Calculated properties

formula, case, functional, Sb–H distance (center to ligand) [Å], length of the shortest bond between central Sb and ligand N [Å], maximum centre-to-ligand Sb–N distance [Å], minimum bond angle θ(H–Sb–N) [deg], maximum H-Sb-N angle [deg], N–Sb–N angle [deg]
gaseous SbH(NEtMe)2⁺, "doublet, cation of: bis(ethylmethylamido)hydridoantimony", ωB97X-D3(BJ), 1.704, 1.948, 2.205, 86, 96, 95